First-principles data

With optB88-vdW, we obtain for rhombohedral AlS6ScY2 (R3, rhombohedral) a heat of formation of -2.0 eV atom⁻¹.
Calculations on rhombohedral HgPb3Se2Te2 (R-3m, rhombohedral) with PET-OMAD-S (machine-learned potential) yield a heat of formation of -0.3 eV atom⁻¹.
Calculations on SrSe3 (P-421m) with PBEsol yield a heat of formation of -1.0 eV atom⁻¹.
With HSE06, we obtain for monoclinic Cd4SSe3 (Pm, monoclinic) a heat of formation of -0.7 eV atom⁻¹.